According to PBEsol ΔSCF on r2SCAN+rVV10 geometries, a C atom (bonded to 2 H, N and C; one of 2 alike) of intact adsorbed SiH3(NEt2) on Ru(0001), with a full layer of H in fcc hollows (coverage 0.99 per nm²) (remark: its lab check passed, but had no case like this) has a binding energy of the C 1s photoemission line (zero at the Fermi level, calibrated using one measured line) of 285.57 eV.
At the r2SCAN+rVV10 level, a free-standing (001) film of 6 cation layers cut from monoclinic (P21/c) HfO2 (2×1 cell, bare, doped with 1 Ce for Hf per 53 Å² cell, dopants in the outermost cation layer) (remark: not checked against measurements; the k-mesh can miss a band edge) shows an ionization potential (IP) at the face nearest the dopants of 6.68 eV, an ionisation energy of the far face of 7.40 eV, an electron affinity (E_vac − EC), near-dopant face of 5.09 eV, a χ (surface far from the dopants) of 5.81 eV and a calculated band gap (counting any surface states) of 1.59 eV.
At the HSE06 on r2SCAN geometries level, an O atom (bonded to 2 Ga and 1 Zn; to 3 Ga and 1 Zn without the defect; 3.05 Å from the defect) at an O vacancy (charge 0; the missing O was bonded to 2 Ga and 1 Zn; nearest metals Ga at 1.2 Å, Ga at 1.7 Å, Zn at 2.7 Å, Ga at 3.1 Å and Zn at 3.3 Å) in amorphous Ga-Zn oxide (Ga:Zn = 1:1) (remark: such values missed their lab check; a learned potential made the glass) shows a ¹⁷O quadrupolar coupling constant C_Q of 4.39 MHz.
According to HSE06 on r2SCAN geometries, an O atom (bonded to 2 In and 1 Ga; 2.96 Å from the defect) at interstitial H (charge -1; as H on metal; nearest metals Ga at 1.7 Å, In at 2.3 Å, Ga at 2.9 Å, Ga at 3.2 Å and In at 3.3 Å) in amorphous In-Ga-O with In:Ga = 3:1 (remark: such values missed their lab check; a learned potential made the glass; usually not the lowest form at this charge) has a ¹⁷O quadrupolar coupling constant C_Q of 5.16 MHz.
At the PBE0-D3(BJ) on r2SCAN+rVV10 geometries level, the reaction Si-H + HBr → Si-Br + H2 of one molecule with one Si-H bond in amorphous Si46N32C26H28 (SiCN:H, [H] = 21 at.%) (attack at a single representative 1.5 Å bond, on a four-coordinate Si with H at 1.50 Å and C at 1.78, 1.82 and 1.97 Å, departing H bound to 1 Si) (remark: the glass is a bond-switching model; this glass's gap and easiest reactions may be those of defects) shows a calculated zone-center band gap of the bare supercell before adding the molecule of 3.17 eV, a calculated Eg(Γ) of the cell in the reactant complex of 3.20 eV, a calculated Γ-point band gap of the cell at the transition state of 2.60 eV and a calculated HOMO–LUMO gap of the product cell at Γ of 3.24 eV.
At the PBEsol level, the band of the O-H stretch of weakly hydrogen-bonded OH bonded to Si (one mode per cell) at the reacting site before the step Hf-O-H* + SiMe3(NMe2) → Hf-O-SiMe3* + HNMe2 (earlier: HfCl4 binds at O-H and loses Cl as HCl, then H2O replaces the grafted group's Cl with OH, releasing HCl (three times)) on α-cristobalite SiO2(101) with 4.9 single silanols per nm² (1.6 nm² cell) (remark: not checked against measurements; rough, from few k-points) shows an IR intensity per cell summed over both in-plane directions of 520 km/mol.
According to DD-RSH-CAM, Li_Pb in orthorhombic PbZrO3 [Pbam, #55] (lattice site 4g, 4 bonds to O averaging 2.50 Å) (remark: this method missed its lab check) has a most positive thermodynamically stable charge state of 3 e and a lowest thermodynamically stable charge state of -1 e.
According to PBEsol on HSE06 geometries, Pt_Ge in Ge (at the measured lattice, charge +1, spin 1/2, about C3v symmetry, nucleus: Ge with 4 Ge at 2.45 to 2.46 Å, 6.21 Å from the atom with the most spin, mean of 3 alike) (remark: sensitive to the k-mesh; the isotropic part lacks core polarization) has a ⁷³Ge Fermi contact hyperfine interaction of -11.8 MHz and a uniaxial part (A∥ − A_iso)/2 of the Ge-73 hyperfine tensor of -0.83 MHz.
At the B3LYP-D4/C-PCM level, the fifth transition state in the aqueous cleavage of the Si-O bond of Si(OH)F2-OSi(OH)3 (a cluster model of SiO2) by H2F3⁻ (3 further explicit waters, etchant at 1 mol/L, associative path; at this point: Si-O breaks and H transfer) shows a d(Si–O) for the bond to the leaving group of 2.986 Å and an imaginary frequency magnitude of 74 cm^-1.
At the r2SCAN level, a freestanding 0.52 nm (0001) film of trigonal Pd2Al3 [P-3m1, #164] (slab of 5 atomic layers cleaved to leave Al 1.02 Å above the underlying Pd plane on each face) shows a geometry-optimised interlayer separation (layers 1 and 2 from the top) of 0.783 Å, a geometry-optimised interlayer separation (layers 2 and 3 from the top) of 0.900 Å and a geometry-optimised interlayer separation (layers 3 and 4 from the top) of 0.900 Å.
At the B3LYP-D4/C-PCM level, the second saddle point on the aqueous HF2⁻/NH4⁺ cleavage path of the Si-Ge bond of Si(OH)3-GeH3 (cluster model of SiGe), HF2⁻ attacking (3 further explicit waters, etchant at 1 mol/L, its parts already together, associative path; at this point: Si-Ge breaks) shows a d(Si–Ge) for the bond to the leaving group of 3.167 Å and an imaginary frequency magnitude of 72 cm^-1.
According to r2SCAN+rVV10//rev-vdW-DF2, SiH2I2* → SiHI2* + H* on O-precovered, Si-terminated Mo3Si(110) (17.0 O/nm²) (periodic surface cell of 1.35 square nanometres) (remark: the same calculation in rev-vdW-DF2 missed its lab check on clean surfaces' barriers; the layer has a lower arrangement that the search missed; the barrier may be too high, as the path starts above the reactants' lowest state; the saddle has no imaginary mode on a rigid slab; the surface itself rearranges; counts from the reactant's rearranged layer; the top may be too high, as its layer is in a higher form than the reactant's; the search may have missed a lower arrangement of the layer; may include a further rebuilding of the surface; the saddle is mainly another motion than the bond's breaking; it binds differently on the clean surface) has a ΔEa,app (covered − clean), with gas-phase reference states of 1.53 eV.
According to r2SCAN on r2SCAN+rVV10 geometries, a C atom (bonded to 3 C and Ru; C-C 1.41 to 1.49 Å, C-Ru 2.28 Å) of intact adsorbed (2,4-dimethylpentadienyl)(ethylcyclopentadienyl)ruthenium on clean (110)-oriented RuAl surface (adsorbed at an areal density of 1.00/nm²) (remark: partly dissociated, with a bond stretched by over 18%) has a Bader charge on C in the ground state of -0.08 e, a final-state Bader charge of C, including the core-hole charge of -1.22 e and a change in adsorbate Bader electron population from the ground state to the core-hole state (overestimates electron transfer) of 0.87.
At the HSE06 level, an N dangling bond (backed by two Si) near the interface of Si3N4 on the polar faces of Al0.25Ga0.75N (1.8 Å into amorphous Si3N4 from interface 2 (N face, (000-1), of Al0.25Ga0.75N)) (remark: one site in one model; this method missed its lab check) shows a 0/-1 trap level above the Al0.25Ga0.75N valence band edge of 1.63 eV.
According to HSE06, As on N's site next to interstitial F in wurtzite GaN [P63mc] (charge 0, spin 1/2, about Cs symmetry, nucleus: F with 3 Ga at 2.04 to 2.15 Å and 1 As at 2.15 Å, part of the defect, 2.15 Å from the atom with the most spin) (remark: this charge is never the stable one) has a Voronoi atomic spin population ρ of 0.124 electrons, a site-projected net spin of s character (PAW sphere) of 0.006 electrons and a p contribution to the site's PAW-sphere spin magnetisation of 0.108 electrons.
According to r2SCAN+rVV10, polar Pca2₁ ZrO2 containing Zn on 3.12% of cation sites together with compensating O-site vacancies on 1.56% of O sites ((001)-oriented film at +2% epitaxial strain, biaxial, one Zr31ZnO63 special quasirandom structure, uniform switching through the t-phase) (remark: the tetragonal structure is no minimum here, so the path may pass by others) has a mean distance moved by the anions relative to the cations of 0.484 Å and an effective charge of an anion over its travel of -1.88 e.